Calculations on an O atom (bonded to 2 Ga and 1 Zn; 2.79 Å from the defect) at an O vacancy holding one H (charge +1; as H on metal; the missing O was bonded to 3 In and 1 Ga; nearest metals In at 2.1 Å, In at 2.2 Å, Ga at 2.3 Å, In at 2.3 Å and Ga at 3.3 Å) in a-InGaZnO4 with LAK on r2SCAN geometries (remark: such values missed their lab check; a learned potential made the glass) yield a ¹⁷O NMR quadrupolar coupling parameter C_Q of 5.12 MHz.